Computed values

Cu2Pt (P-3m1), (11-20)-oriented surface, thickness t = 4.0 Å / PET-OMat-S (machine-learned potential) / surface energy γ 1.83 J m⁻²
GaZn2NO2 (Cmc21), (100)-oriented surface, thickness t = 4.8 Å / HSE06 / surface energy γ 0.88 J m⁻²
Ga2HfY2 (P4/mbm), (100)-oriented surface, thickness t = 18.2 Å / PET-OMAD-S (machine-learned potential) / surface energy γ 1.47 J m⁻²
MoWTa4 (P4/mmm), (110)-oriented surface, thickness t = 6.8 Å / LDA (remark: doubtful: it includes the strain energy of another functional's geometry) / surface energy γ 3.03 J m⁻²